With detailed balance with unit sticking on RPBE//rev-vdW-DF2, we obtain for atomic I adsorbed on Al-terminated D023-ZrAl3(110) (remark: the same calculation in rev-vdW-DF2 missed its lab check on binding energies) a log10 of the desorption rate constant in s⁻¹ (200 °C) of -14.3, a log10 of the desorption rate constant in s⁻¹ (300 °C) of -9.4 and a log10 of the desorption rate constant in s⁻¹ (400 °C) of -5.9.
With detailed balance with unit sticking on optB88-vdW//rev-vdW-DF2, we obtain for HfCpCl3 adsorbed on Si-terminated HfSi(210) (axes b < c < a) (remark: the same calculation in rev-vdW-DF2 missed its lab check on binding energies) a log10 of the desorption rate constant in s⁻¹ (200 °C) of -5.7, a log10 of the desorption rate constant in s⁻¹ (300 °C) of -1.4 and a log10 of the desorption rate constant in s⁻¹ (400 °C) of 1.5.
With detailed balance with unit sticking on r2SCAN+rVV10//rev-vdW-DF2, we obtain for adsorbed MoO2I2 on the Mo–Si-terminated t-MoSi2(110) surface (t = tetragonal) (remark: the same calculation in rev-vdW-DF2 missed its lab check on binding energies) a log10 of the desorption rate constant in s⁻¹ (200 °C) of -30.3, a log10 of the desorption rate constant in s⁻¹ (300 °C) of -21.8 and a log10 of the desorption rate constant in s⁻¹ (400 °C) of -16.0.
Calculations on Mo(C6H6)2 on Mo(110) with detailed balance with unit sticking on rev-vdW-DF2 (remark: this method missed its lab check on binding energies) yield a log10 of the desorption rate constant in s⁻¹ (300 °C) of -1.6 and a log10 of the desorption rate constant in s⁻¹ (400 °C) of 1.0.
Calculations on CH3CH2NHCH3 on the Co/Si-terminated (110) surface of CoSi2 with detailed balance with unit sticking on r2SCAN+rVV10//rev-vdW-DF2 (remark: the same calculation in rev-vdW-DF2 missed its lab check on binding energies) yield a log10 of the desorption rate constant in s⁻¹ (200 °C) of 3.9, a log10 of the desorption rate constant in s⁻¹ (300 °C) of 6.1 and a log10 of the desorption rate constant in s⁻¹ (400 °C) of 7.7.
With detailed balance with unit sticking on r2SCAN+rVV10//rev-vdW-DF2, we obtain for Al(CH3)3 adsorbed on Al/Cu-terminated θ-CuAl2(101) (remark: the same calculation in rev-vdW-DF2 missed its lab check on binding energies; some starts fell apart, so it may be short-lived) a log10 of the desorption rate constant in s⁻¹ (200 °C) of 6.4, a log10 of the desorption rate constant in s⁻¹ (300 °C) of 8.3 and a log10 of the desorption rate constant in s⁻¹ (400 °C) of 9.5.
With detailed balance with unit sticking on optB88-vdW//rev-vdW-DF2, we obtain for AlCl2I* on Al-terminated Ni2Al3(10-11) (remark: the same calculation in rev-vdW-DF2 missed its lab check on binding energies) a log10 of the desorption rate constant in s⁻¹ (200 °C) of -12.0, a log10 of the desorption rate constant in s⁻¹ (300 °C) of -7.0 and a log10 of the desorption rate constant in s⁻¹ (400 °C) of -3.5.
With detailed balance with unit sticking on r2SCAN+rVV10//rev-vdW-DF2, we obtain for the SiHI3–TiSi2(131) adsorption system (Strukturbericht C54 substrate, Si/Ti termination, Miller indices in the a < b < c setting) (remark: the same calculation in rev-vdW-DF2 missed its lab check on binding energies; some starts fell apart, so it may be short-lived) a log10 of the desorption rate constant in s⁻¹ (200 °C) of -12.6, a log10 of the desorption rate constant in s⁻¹ (300 °C) of -7.5 and a log10 of the desorption rate constant in s⁻¹ (400 °C) of -4.0.